Simulation summary

formula; symmetry; system; theory; remark; result
CsRb3; P63/mmc; -; DFT-r2SCAN; -; volume 102.4 Å³/atom
Ni16CuSn3GePTeSe; Imm2; -; DFT-r2SCAN; -; "density 8.71 g/cm³; energy above competing phases 42 meV/atom; cohesive energy 4.38 eV/atom; states at Fermi level 0.48 per eV per atom"
NaTcO3(100) surface; Pnma; -; PET-MAD, on structures that it relaxed and DFT didn't; on (100), next to O; energy of H2's fragments side by side by a learned potential, which relaxed the structures 1.97 eV
titanium tritelluride (TiTe3); P2_1/m; (10-1) face; vdW-DF-cx; -; surface energy 0.32 J/m2
Hg3GaF6; R-3m; -; r2SCAN+rVV10; -; magnetic moment 0.00 μB/atom
Ga2Cr11S16; C2/m; -; DFT-r2SCAN; the magnetic order is undecided; magnetic moment 0.00 μB/atom
Sr3FeGaO6; Cmmm; -; r2SCAN+U; -; "density 5.32 g/cm³; energy above competing phases 11 meV/atom"
Li17Zr9N17; P3m1; -; r2SCANh; -; formation energy -1.29 eV/atom